Formula & Case & Theory & Remark & Isotropic hyperfine parameter a for ⁴⁷Ti [MHz] & A_dip(⁴⁷Ti) (A∥ = A_iso + 2A_dip) [MHz] \\
\hline
anatase (TiO₂) & Hᵢ–Mg_Ti, charge 0, spin 1/2, about Cs symmetry, nucleus: Ti with 6 O at 1.84 to 2.06 Å, 2.06 Å from the atom with the most spin, the lower in isotropic coupling's size of 2 such & r2SCAN on HSE06 geometries & this charge is never the stable one; in a test radical the isotropic part was over 25% off the all-electron value & 5.01 & -0.23 \\